SrIrZnSn (R3m), antimony at the tin position, on 1 of 8 sublattice sites by r²SCAN (remark: doubtful) -> substitution energy -0.3 eV
B₄PAs₂Sb (Cm), sulfur at the arsenic position (site 1 of 2), on 1 of 12 sublattice sites by PET-OMAD-S (machine-learned potential) -> substitution energy 0.5 eV
copper(II) selenate (C2/c), niobium at the selenium position, on 1 of 6 sublattice sites by PBEsol -> substitution energy -5.3 eV
Cd₅S₃Se₂ (Immm), phosphorus at the sulfur position (site 1 of 2), on 1 of 9 sublattice sites by PBEsol (remark: doubtful: it relaxed to a cell whose proportions differ from the given one's by over 8%) -> substitution energy 2.0 eV
2H-molybdenum disulphide (P6₃/mmc), cobalt at the molybdenum position, on 1 of 8 sublattice sites by LDA (remark: doubtful: it includes the strain energy of another functional's geometry) -> substitution energy 4.0 eV
In₅Al₃PSb₇ (Pm), bismuth at the antimony position (site 4 of 7), on 1 of 14 sublattice sites by PBEsol -> substitution energy 0.4 eV
Li₂CdSiO₄ (Pmn2₁), antimony at the silicon position, on 1 of 4 sublattice sites by WC (remark: doubtful: it includes the strain energy of another functional's geometry) -> substitution energy 5.9 eV
Ni₆Zn₂C (Fm3̄m), aluminum at the zinc position, on 1 of 8 sublattice sites by OFR2 (remark: doubtful: it includes the strain energy of another functional's geometry) -> substitution energy -1.0 eV
Sr₂VPO₇ (Cm), lanthanum at the strontium position, on 1 of 6 sublattice sites by HSE06 -> substitution energy -0.9 eV
NaSeAsS (Cc), Mg substituting for Na, 1 in 8 by LDA (remark: doubtful: the cells may differ in a second way, such as a distortion that only some of them made, so their differences needn't come from the stated change) -> substitution energy -0.5 eV
Fe₃Co₂Ni₇ (Pm), silver at the nickel position (site 3 of 4), on 1 of 14 sublattice sites by MS-B86bl (remark: doubtful: it includes the strain energy of another functional's geometry) -> substitution energy 1.4 eV
iron(III) oxide (R3̄c), antimony at the iron position, on 1 of 16 sublattice sites by PBEsol (remark: doubtful: the cells may be in different spin or electronic states, so their differences needn't come from the stated change) -> substitution energy 2.3 eV
YCoSi (P4/nmm), scandium at the yttrium position, on 1 of 8 sublattice sites by PBEsol -> substitution energy 0.0 eV
TlSe-type InGaSe₂, cadmium at the gallium position, on 1 of 8 sublattice sites by r²SCAN -> substitution energy 0.8 eV
Y3O4Cl (Cmcm), S substituting for O (site 1 of 3), 1 in 16 by r²SCAN -> substitution energy 2.9 eV
L12 VCo₃, tungsten at the vanadium position, on 1 of 8 sublattice sites by HSE06 -> substitution energy 0.8 eV